Calculated properties

When Bi2Te3 (R-3m) is measured, the electron affinity is 5.2 eV.
Task: estimate the rVV10 result for an isolated sheet of Bi$_{2}$Te$_{3}$ (Pnma) (1L).
Answer: electron affinity χ 4.36 eV

Task: estimate the PET-OMat-S (machine-learned potential) result for the (11$\bar{2}$0) surface plane of PbTe (P6$_{3}$/mmc) (9.0 Å thin film).
Answer: surface formation energy 0.21 J/m^2

Task: estimate the GGA-PBEsol result for a neutral vacant Se site in KTl$_{2}$TaSe$_{4}$ (I$\bar{4}$2m) (periodic cell with 32 atoms).
Answer: theoretical largest eigenvalue gap in the neighborhood of the Fermi level 1.448 eV and theoretical highest occupied to lowest unoccupied eigenvalue gap 0.309 eV

Task: estimate the vdW-DF result for the (100) surface plane of Sr$_{2}$Mn$_{3}$As$_{2}$O$_{2}$ (I4/mmm) (7.8 Å thin film).
Answer: magnetization M 0.97 μB/atom

Q: What does GGA-PBEsol give for a neutral vacant Al site in Ti$_{4}$AlC$_{2}$S (P$\bar{6}$m2) (periodic cell with 32 atoms)?
A: The DOS within ~0.4 eV of E$_{F}$ is 0.441 states/eV per atom.

Q: What does r²SCAN give for a Sn substitutional on Y (site 1 of 2) in cubic Y$_{2}$O$_{3}$ (site fraction 1/16)?
A: The substitution energy E$_{sub}$ is 6.98 eV.

Q: What does GGA-PBEsol give for spinel Sn$_{3}$N$_{4}$ (Fd$\bar{3}$m)?
A: The electron band mass is 0.09 m0.

Q: What does r2SCAN+rVV10 give for a Ga substitutional on Al in InAlTe$_{3}$ (R3m) (site fraction 1/7) (remark: doubtful: the cells may differ in a second way, such as a distortion that only some of them made, so their differences needn't come from the stated change)?
A: The mean dopant-site bond length (CN = 6) is 3.233 angstrom.

Q: What does r²SCAN give for a Ca substitutional on Ba (13-fold site) in Ba$_{2}$LaRh (P4/nmm) (site fraction 1/16)?
A: The length of lattice vector a is 4.155 angstrom, the c-axis lattice parameter is 19.84 angstrom, the avg. dopant–NN distance is 2.842 angstrom and the change in cell volume per atom is -1.298 %.

Q: What does PET-OMat-S (machine-learned potential) give for Ti$_{2}$Te (C2/m)?
A: The formation enthalpy is -0.50 eV per atom.

Task: estimate the r²SCAN result for an O substitutional on C (site 1 of 3) in Hf$_{5}$TiC$_{3}$N$_{3}$ (P3m1) (site fraction 1/9).
Answer: DOS within ~0.4 eV of E$_{F}$ 0.262 states/eV per atom

Task: estimate the GGA-PBEsol result for a neutral Sn-on-Zn antisite in ZnSnO3 (Pnc2) (40-atom cell, from the pure elements) (remark: doubtful).
Answer: E$_{form}$ 1.28 eV

Task: estimate the GGA-PBEsol result for Be$_{2}$La$_{2}$O$_{5}$ (C2/c).
Answer: theoretical largest eigenvalue gap in the neighborhood of the Fermi level 3.922 eV and theoretical highest occupied to lowest unoccupied eigenvalue gap 3.922 eV

Task: estimate the HSE result for In3BiTe4 (I4/mmm).
Answer: DOS within ~0.4 eV of E$_{F}$ 0.421 states/eV per atom

Task: estimate the r²SCAN result for the (0001) surface of RhCu2 (P-3m1) (12.5 Å film).
Answer: DOS within ~0.2 eV of E$_{F}$ 0.867 states/eV per atom

Task: estimate the r2SCAN+SOC result for the (101) surface of V2Ir3Zn (P4/mmm) (10.7 Å film).
Answer: workfunction 4.40 eV